Calculated properties

NbTaPdSe6 (Cm, no. 8), 2D sheet, layer count 1
functional: rVV10
work function Φ: 5.30 eV

ordered Na1.75Li0.25O (P-43m, no. 215)
functional: LDA (VWN)
effective mass of electrons: 0.34 m_0